DFT results

crystal	space group	case	method	energy of a vacancy of Te in a face [eV]
Al4SbSiTe3	C2/m	-	r²SCAN+D4	3.26
Y2MgHfTe6	P-31m	element: Te	r²SCAN+rVV10	3.48
Y2Te3	C2/m	element: Te	r²SCAN+D4	3.37
Sn2Te5	C2/m	-	r²SCAN+rVV10	0.69